| Crystal | Space group | System | Functional | Remark | Volume change [%] |
|---|---|---|---|---|---|
| SbTaAs2Cl2 | #156 | P = 8 GPa | PBE+D3(BJ) | - | -17.34 |
| SnTiC2 | #166 | P = 6 GPa | DFT-PBEsol | - | -2.717 |
| pyrargyrite (silver orthothioantimonite) | #161 | P = 2 GPa | DFT-PBE | - | -7.168 |
| TaNb2VN4 | #160 | P = 3 GPa | DFT-PBE | - | -0.939 |
| B82 Ni2In | - | P = 12 GPa | DFT-PBE | - | -7.202 |
| BaAl2SnO6 | #123 | P = 16 GPa | DFT-PBEsol | - | -7.408 |
| InScAl2N4 | #156 | P = 9 GPa | DFT-PBE | - | -5.104 |
| BaTi3O6 | #123 | P = 12 GPa | DFT-PBE | doubtful: the run may have ended in a false, metastable or unconverged electronic or spin state | -6.183 |
| GeSb2Se4 | #119 | P = 0.5 GPa | DFT-r2SCAN | - | -0.861 |
| CsKMgSe2 | #115 | P = 1.5 GPa | DFT-r2SCAN | - | -5.010 |
| Li2TaNbO6 | #148 | P = 5 GPa | DFT-PBE | - | -3.216 |
| Ni2NBr | #156 | P = 5 GPa | DFT-PBEsol | - | -3.927 |
| MoVP2I2 | #187 | P = 1.5 GPa | rev-vdW-DF2 | - | -4.412 |
| TaVN2 | P-6 | at 1.5 GPa | DFT-PBE | - | -0.522 |
| magnesium titanium trioxide | #99 | P = 10 GPa | DFT (LDA) | - | -8.974 |
| BaTiO2S | #123 | P = 7.5 GPa | DFT-PBEsol | - | -5.280 |
| TaAl2 | #180 | P = 16 GPa | DFT-PBEsol | - | -9.303 |
| YAl2Si2 | #164 | P = 8 GPa | DFT-PBEsol | - | -7.820 |
| Sr2ZrSnO6 | P4/mmm | at 6 GPa | DFT-PBE | - | -3.666 |
| LaLuAl2O6 | P4/mmm | at 2 GPa | DFT-PBE | - | -0.978 |
| AuAlTeSe | Pmm2 | at 6 GPa | PBE+D3(BJ) | - | -11.00 |
| In2GaAlS6 | #187 | P = 1 GPa | DFT-PBE | - | -1.266 |
| chalcopyrite zinc tin diarsenide | - | P = 1.5 GPa | DFT-PBE | - | -2.606 |
| hexagonal barium titanium trisulfide | #194 | P = 3 GPa | DFT-PBE | - | -5.881 |